α-AlF3 (R-3c), As on Al's site / DD-RSH-CAM (remark: the host's gap may be too wide) / ε(2+/0) − Ev: 7.58 eV / Ec − ε(2+/0): 7.93 eV / ε(0/−) − Ev: 11.93 eV / Ec − ε(0/−): 3.59 eV / ε(−/2−) − Ev: 12.20 eV / Ec − ε(−/2−): 3.32 eV
monoclinic hafnium(IV) oxide, W-on-Hf substitution, net spin 2 μB at charge -2 and 1 μB at charge -3, in a metastable form at charge -3 / DD-r²SCAN (remark: one charge is never the lowest (negative U); the same atoms are lower as another defect) / ε(2−/3−) − Ev: 6.30 eV / Ec − ε(2−/3−): 0.28 eV
4H-SiC (P63mc), Cu on Si's site, on the hexagonal site of Si, net spin 3 μB at charge 0 and 2 μB at charge -1 / HISS (remark: this method missed its lab check) / ε(0/−) − Ev: 1.52 eV / Ec − ε(0/−): 2.16 eV
GaS (monolayer, free-standing), defect: V_Ga / HSE06 (remark: such values missed their lab check) / ε(−/2−) − Ev: 3.49 eV / Ec − ε(−/2−): -0.25 eV / vacuum-referenced (-1/-2) charge transition level: -3.28 eV / ε(+/−) − Ev: 0.98 eV / Ec − ε(+/−): 2.26 eV / vacuum-referenced (+1/-1) charge transition level: -5.79 eV
cubic yttrium sesquioxide (Ia-3), Au interstitial defect / HSE06 (remark: a lower state may be missing; spin-orbit coupling matters here, and is left out; the carriers may be the host's own; less sure for a partly filled d or f shell; the host's gap may be too narrow; this method missed its lab check) / ε(3+/+) − Ev: 1.21 eV / Ec − ε(3+/+): 4.45 eV
ZnInGaO4 (IGZO) (R3m), Gd-on-Zn substitution / HSE06 + a hydrogenic model with r²SCAN's band mass (remark: the host's gap may be too narrow; this method missed its lab check; 4f levels left out) / ε(+/0) − Ev: 3.01 eV / Ec − ε(+/0): 0.03 eV
N on Se's site in free-standing monolayer 2H-WSe2 / rev-vdW-DF2 (remark: such values missed their lab check) / ε(+/0) − Ev: -0.27 eV / Ec − ε(+/0): 1.87 eV / vacuum-referenced (+1/0) charge transition level: -5.58 eV / ε(0/−) − Ev: 0.64 eV / Ec − ε(0/−): 0.96 eV / vacuum-referenced (0/-1) charge transition level: -4.67 eV
β-trisilicon tetranitride (P6_3/m), Hf-on-Si substitution, net spin 1 μB at charge -1 and 0 μB at charge -2 / HSE06 / ε(−/2−) − Ev: 5.04 eV / Ec − ε(−/2−): 0.73 eV
corundum (aluminum(III) oxide), Co interstitial defect, in its lowest form at each charge / r2SCAN (remark: not checked against measurements) / ε(2+/+) − Ev: 2.59 eV / ∂(ε(+2/+1) − E_VBM)/∂P: -12 meV/GPa / pressure coefficient of the (+2/+1) transition level relative to the conduction band, as depth below the CBM: 62 meV/GPa
A-type lanthanum sesquioxide, Ru-on-La substitution / DD-RSH-CAM (remark: less sure for a partly filled d or f shell; r2SCAN misplaces the host's 4f levels; the host's gap may be too wide) / ε(2+/0) − Ev: 2.57 eV / Ec − ε(2+/0): 3.71 eV / ε(0/−) − Ev: 3.89 eV / Ec − ε(0/−): 2.39 eV / ε(−/2−) − Ev: 4.62 eV / Ec − ε(−/2−): 1.67 eV
zinc-blende gallium monoarsenide (F-43m), Si interstitial defect / DD-RSH-CAM (remark: a lower state may be missing; the guest may have taken a host atom's site; spin-orbit coupling matters here, and is left out; a charge may not be stable; this method missed its lab check) / ε(0/−) − Ev: 1.49 eV / Ec − ε(0/−): 0.08 eV
O on an outer site of N in free-standing monolayer MoSi2N4 / dielectric-dependent range-separated hybrid r²SCAN (remark: a shallow level, mostly set by the cell's size; depends on the cell's size; such values missed their lab check) / ε(+/0) − Ev: 2.16 eV / Ec − ε(+/0): 0.69 eV / vacuum-referenced (+1/0) charge transition level: -3.87 eV
an extra Ca atom in amorphous SiBCN with 8% H, mean over cells' lowest sites / DD-PBE0 on r²SCAN geometries (remark: not checked against measurements; the glass is a bond-switching model; the guest binds to a flaw of the glass in some cells; a charge between them is left out, as it didn't stay on the guest) / ε(2+/0) − Ev: 1.42 eV
cubic zinc monoselenide, C interstitial defect / HSE06 (remark: a lower state may be missing; a charge may not be stable; the host's gap may be too narrow; this method missed its lab check) / ε(3+/2+) − Ev: 0.01 eV / Ec − ε(3+/2+): 2.41 eV
substitutional defect Sn_W in an unsupported 2H-WS2 sheet one monolayer thick / r²SCAN+rVV10 (remark: such values missed their lab check) / ε(−/2−) − Ev: 1.98 eV / Ec − ε(−/2−): 0.00 eV / vacuum-referenced (-1/-2) charge transition level: -3.98 eV
β-gallium sesquioxide, Co-on-Ga substitution, in its lowest form at each charge / r2SCAN (remark: the spin is unsure; not checked against measurements) / ε(+/0) − Ev: 0.60 eV / ∂(ε(+1/0) − E_VBM)/∂P: 10 meV/GPa / pressure coefficient of the (+1/0) transition level relative to the conduction band, as depth below the CBM: 35 meV/GPa
B4C (tetraboron carbide) (Cm), F-on-C substitution, on the 2a site with 4 B neighbours at a mean 1.56 Å / G0W0 from r²SCAN + r²SCAN relaxation energies (remark: the host's gap may be too narrow; not converged with the cell's size; not checked against measurements) / ε(+/−) − Ev: 1.84 eV
diamond cubic Si (Fd-3m), Ni on Si's site, in its lowest form at each charge / DD-r²SCAN (remark: the spin is unsure) / ε(0/−) − Ev: 0.62 eV / ∂(ε(0/-1) − E_VBM)/∂P: 4 meV/GPa / pressure coefficient of the (0/-1) transition level relative to the conduction band, as depth below the CBM: -21 meV/GPa; vs observed: Si (Fd-3m): defect level above the valence band = 0.18 eV (for Ni, acceptor, defect configuration uncertain, Hall effect or DLTS)
zinc-blende SiGe (F-43m), interstitial C, an ordered alloy, net spin 1 μB at charge +1 and 0 μB at charge 0 / HISS (remark: this method missed its lab check) / ε(+/0) − Ev: 0.45 eV / Ec − ε(+/0): 0.90 eV
2H-moly disulfide, Ru-on-Mo substitution / r²SCAN+rVV10 with HSE06 band edges (remark: less sure for a partly filled d or f shell; a lower state may be missing) / ε(0/−) − Ev: 1.27 eV / Ec − ε(0/−): 0.20 eV
alpha-tellurium(IV) oxide (P4_12_12), Na-on-Te substitution / HSE06 (remark: the host's gap may be too narrow) / ε(+/−) − Ev: 1.21 eV / Ec − ε(+/−): 3.00 eV / ε(−/3−) − Ev: 1.43 eV / Ec − ε(−/3−): 2.77 eV
wurtzite GaN (P63mc), Re on Ga's site, net spin 1 μB at charge +3 and 2 μB at charge +2 / HSE06 / ε(3+/2+) − Ev: 0.47 eV / Ec − ε(3+/2+): 2.74 eV
HfZrO4 (Cmmm), Au on Hf's site / r²SCAN with HSE06 band edges (remark: spin-orbit coupling matters here, and is left out; less sure for a partly filled d or f shell; the host's gap may be too narrow) / ε(−/2−) − Ev: 2.76 eV / Ec − ε(−/2−): 2.54 eV / ε(2−/3−) − Ev: 3.31 eV / Ec − ε(2−/3−): 1.99 eV
interstitial O in amorphous In-Ga-Zn-O with an In:Ga:Zn atomic ratio of 2:1:3, at a site where it rests at charge 0 as a peroxide ion, with O bonded to In at 2.15 Å, In at 2.27 Å, and O bonded to Zn at 1.93 Å, Zn at 2.07 Å / HSE06 (remark: a learned potential made the glass; not checked against measurements, and a related check on crystals missed; one site in one model) / ε(0/2−) − Ev: 1.49 eV